Simulation summary

half-Heusler TiPtGe in F-43m, No. 216, (110) biaxial strain, ε = +2.4% by r2SCAN (remark: doubtful) → mean electron effective mass 0.55 m_e
C6H3I2NSe3 in P-1, No. 2 by HSE06+D3 (remark: doubtful) → mean electron effective mass 1.69 m_e
potassium lithium tin chloride KLiSn4Cl10 in I422, No. 97 by PBEsol → mean electron effective mass 0.54 m_e
Cs4SnO4 in C2/m by N12 → mean electron effective mass 0.43 m_e
Cs2SnCl5Br in I4mm by mBEEF → mean electron effective mass 0.65 m_e
C24H12Cl6 in P-1 by LDA → mean electron effective mass 2.06 m_e
B7PAs2Sb4 in R3m, No. 160 by r2SCAN → mean electron effective mass 0.33 m_e
MoS2 in P-6m2, at 2 GPa by r²SCAN+rVV10 → mean electron effective mass 0.61 m_e; vs experiment: MoS2 (P63/mmc): electron mass 0.85 m_e (approximate, electron-doped surface layer, density of order 1e13 cm-2, ARPES)
zirconium platinum tin sulfide ZrPtSn2S8 in C2/m, No. 12 by r2SCAN → mean electron effective mass 0.42 m_e
zirconium iridium rhodium arsenide Zr4IrRh3As4 in P-43m, No. 215 by LDA → mean electron effective mass 0.66 m_e
C5H3I2N in Fmm2, No. 42, uniaxial strain ε = -0.75% along [100] by rVV10 → mean electron effective mass 0.85 m_e
Rb2Sb2TeSe3 in P1, No. 1 by HLE17 → mean electron effective mass 0.65 m_e
Ga2AlN2P in Imm2, No. 44 by mBJ → mean electron effective mass 0.24 m_e
lead hafnium oxide Pb4Hf3O10 in I4/mmm, No. 139 by r2SCAN → mean electron effective mass 0.41 m_e
Cd2MgZn3S6 in Pm by vdW-DF-C09 → mean electron effective mass 0.17 m_e
Hf5SSe9 in P3m1, No. 156 by LDA → mean electron effective mass 0.44 m_e
C5H12O4 in I-4, No. 82, at 2 gigapascals by HSE06+D3 → mean electron effective mass 0.78 m_e
nickel platinum oxide NiPtO4 in P-3m1, No. 164, uniaxial strain ε = -2% along [0001] by rVV10 (remark: doubtful: the gap is so narrow that the bands may be inverted) → mean electron effective mass 1.18 m_e
TlInCl6 in C2, -3.6% biaxial strain in the (001) plane, other dimensions held by PBEsol+D3(BJ) → mean electron effective mass 0.86 m_e
wurtzite magnesium selenide, uniaxial strain ε = -0.75% along [11-20] by r2SCAN → mean electron effective mass 0.22 m_e
Bi2CN2O2 in P63/mmc, No. 194 by HSE06 (remark: doubtful) → mean electron effective mass 0.73 m_e
Ba2Au2STeF2 in P4mm by r2SCAN → mean electron effective mass 0.33 m_e
BaHfSn2O6 in P4mm by PBEsol → mean electron effective mass 0.51 m_e
magnesium cadmium mercury telluride MgCd2HgTe4 in P3m1, No. 156 by PBEsol → mean electron effective mass 0.04 m_e
C4H7I2NTe2 in Cc, No. 9, +3.6% strain along [001], no Poisson relaxation by r2SCAN (remark: doubtful) → mean electron effective mass 2.95 m_e
magnesium silver zirconium selenide MgAg2ZrSe4 in I-4, No. 82, (001) biaxial strain, ε = +2.4% by LDA → mean electron effective mass 0.68 m_e
LiGaC4N4 in P-43m, No. 215 by r2SCAN → mean electron effective mass 2.21 m_e
barium cadmium fluoride Ba2CdF6 in I4/mmm, No. 139 by PBEsol → mean electron effective mass 0.54 m_e
COS in R3m, at 4.5 GPa by rev-vdW-DF2 → mean electron effective mass 1.28 m_e
BaLiBi intermetallic in P63/mmc, No. 194 by GLLB-SC (remark: doubtful) → mean electron effective mass 0.35 m_e
zirconium titanium oxide ZrTi3O8 in Pm, No. 6, +2.4% strain along [010], no Poisson relaxation by WC (remark: doubtful) → mean electron effective mass 3.68 m_e
Li2HPSe4 in P1, No. 1 by PBEsol+D3(BJ) → mean electron effective mass 1.22 m_e